BeTlBr3 (C2/m), (001) surface, 16.3 Å film by DFT-LDA -> electron affinity 3.19 eV
monoclinic Cs2CaCd2S4 (010) surface (C2/m), 8.4 Å thin film by HSE06 hybrid DFT -> ionisation energy 4.77 eV
trigonal Nb2CuCS2 (P3m1), Cu_Nb⁰ (3-fold site), 24 atoms per supercell by HSE06 hybrid DFT -> DOS within ~0.4 eV of EF 0.226 states/eV per atom
tetragonal Ba3ZrTa2O9 (P4/mmm), V_Ba⁰ (site 1 of 2), 30 atoms per supercell, pure elements as reference by WC (remark: doubtful: it includes the strain energy of another functional's geometry) -> defect formation enthalpy ΔHf 2.94 eV
trigonal LiTiTe2 (10-10) surface (P-3m1), 10.1 Å thin film by DFT (PBEsol) -> surface formation energy 0.46 J/m²
FeMoO4 (F-43m) by PBEsol+DMFT -> max. long-lived d moment (PM state) 3.754 Bohr magnetons, maximum equal-time d-shell moment 3.796 Bohr magnetons
Mo4MnB2Si (Fmmm), neutral B-on-Si antisite, 32-atom cell by DFT (PBEsol) (remark: not the ground state) -> DOS within ~0.4 eV of EF 0.631 states/eV per atom, near-EF spin polarization 13.62 %, total magnetization of the cell 8.018 Bohr magnetons, largest local magnetic moment (spin contribution) 1.902 Bohr magnetons
YPd5Si (P4/mmm), neutral Si vacancy, 28-atom cell by DFT-LDA -> DOS within ~0.4 eV of EF 0.454 states/eV per atom
Rb2O, (10-10) film, about 14 Å thick, with Na for the outermost Rb by HSE06 hybrid DFT -> ionisation energy 3.43 eV
tetragonal Hg2Zn2Se3Te (P-4m2), Fe_Zn, 1/8 substitution by HSE06 hybrid DFT -> computed maximum bandgap in the neighbourhood of the Fermi energy 0.588 eV, computed ε(lowest unoccupied) − ε(highest occupied) 0.588 eV, total magnetization of the cell 4 Bohr magnetons, largest local magnetic moment (spin contribution) 3.616 Bohr magnetons
rhombohedral ScZn2BiO6 (R3), V_Sc⁰, 40 atoms per supercell by vdW-DF-C09 -> total magnetization of the cell 3 Bohr magnetons, largest local magnetic moment (spin contribution) 0.256 Bohr magnetons
monoclinic CdZn4Te5 (010) surface (Cm), 8.7 Å thin film by sX-LDA -> ionisation energy 5.88 eV
rhombohedral Mg2FeCo3 (R-3m), Ga_Co, 1/12 substitution by HSE06 hybrid DFT (remark: doubtful) -> total magnetization of the cell 31.81 Bohr magnetons
rhombohedral CaBi2O4 (R-3m), ultrathin sheet, 2-layer by rev-vdW-DF2 -> electron affinity 2.21 eV
MgNi2Si2, film with its surfaces parallel to the (100) planes, ca. 11 Å thick, in the ordered crystal's own setting by PBEsol+DMFT -> max. long-lived d moment (PM state) 0.042 Bohr magnetons, maximum equal-time d-shell moment 0.954 Bohr magnetons, quasiparticle mass enhancement 1.125
rhombohedral Ta2Mo5 (R-3m), V_Mo⁰ (next to 10 Mo and 4 Ta), 28 atoms per supercell by DFT (PBEsol) -> DOS within ~0.4 eV of EF 0.610 states/eV per atom
rhombohedral CaZrP2 (R-3m) by DFT (PBEsol) -> DOS within ~0.4 eV of EF 0.183 states/eV per atom
trigonal Mg3HgZn2Te6 (P3m1), Mg_Te⁰ (site 4 of 6), 36 atoms per supercell, pure elements as reference by N12 (remark: doubtful) -> defect formation enthalpy ΔHf 4.77 eV
M-type LuTaO4 (C2/c), Al substituting for Ta, 1 in 4 by HSE06 hybrid DFT -> computed maximum bandgap in the neighbourhood of the Fermi energy 3.678 eV, computed ε(lowest unoccupied) − ε(highest occupied) 1.808 eV, total magnetization of the cell 2 Bohr magnetons, largest local magnetic moment (spin contribution) 0.673 Bohr magnetons
rhombohedral Zr2Ti2C3N (11-20) surface (R-3m), 4.7 Å thin film by r2SCAN meta-GGA -> surface formation energy 3.37 J/m²
Ga3AlN2As2 (Pm), neutral N vacancy (next to 2 Al and 2 Ga), 32-atom cell by HSE06 hybrid DFT -> DOS within ~0.4 eV of EF 0.108 states/eV per atom
rhombohedral Rb5AgSb2 (R-3m), Rb_Ag⁰, 32 atoms per supercell by r2SCAN meta-GGA -> mean radial shift ⟨Δr⟩ of the defect's first neighbours (negative if inward) 0.276 angstrom, maximum host-atom displacement Δr_max 0.838 angstrom
TeAsCl (P3m1) by LDA+SOC -> effective mass of electrons 0.19 m_0
wurtzite InAs by PET-OMat-S+D3(BJ) (machine-learned potential) -> Hill-averaged shear modulus GH 24.71 GPa, Hill Young's modulus EH 64.13 GPa, elastic stiffness coefficient c11 87.75 GPa, elastic stiffness coefficient c12 41.44 GPa, elastic stiffness coefficient c13 27.69 GPa, elastic stiffness coefficient c33 105.9 GPa [lab value: InAs (F-43m): shear modulus 30.5 GPa (isotropic average), Young's modulus 76 GPa (polycrystal)]
cubic IrSn2 (Fm-3m), Sb_Sn, 1/16 substitution by AM05 (remark: doubtful: it includes the strain energy of another functional's geometry) -> substitutional energy 0.02 eV
rhombohedral SrCaTi2F12 (R-3m) by r2SCAN meta-GGA (remark: doubtful) -> harmonic average of the effective mass of holes over crystal directions 3.119 m_0
tetragonal MgGa2SnAs4 (I-42m) by HSE06 hybrid DFT -> computed maximum bandgap in the neighbourhood of the Fermi energy 1.121 eV, computed ε(lowest unoccupied) − ε(highest occupied) 1.121 eV
tetragonal Ti5Co4Al (101) surface (P4/mmm), 5.7 Å thin film by DFT (PBEsol) -> workfunction 4.20 eV
TiHg, (101) film, about 14 Å thick, with Ag for the outermost Hg by HSE06 hybrid DFT -> net spin moment 0.78 μB per atom
orthorhombic InGa6As5Sb2 (Imm2), V_As⁰ (site 5 of 5), 28 atoms per supercell by HSE06 hybrid DFT -> computed ε(lowest unoccupied) − ε(highest occupied) 0.000 eV
cubic TiMo2Al (110) surface (F-43m), 4.4 Å thin film by r2SCAN meta-GGA -> avg. NN distance rNN 2.518 angstrom, slab thickness between the outermost nuclei 2.754 angstrom, closest atom–atom distance 2.463 angstrom
trigonal AlGeO3 (P-31m) by HSE06 hybrid DFT -> effective mass of electrons 0.41 m_0